Crystal & Space group & Method & Harmonic average of the effective mass of holes over crystal directions [m₀] \\
\hline
Mg3Cd3Se2Te4 & P3m1 & TASK & 0.429 \\